Compound  Functional  Remark  Activation energy including any defect formation [eV]
Au diffusion in fcc Cu (bulk)  PBEsol  the same calculation in r2SCAN missed its lab check  1.93